According to HSE, tetragonal HfCaN₂ (I4₁/amd) has a formation energy of -1.5 eV per atom.
According to HSE, Co5Pt (Cmmm) has a calculated band gap of 0.0 eV.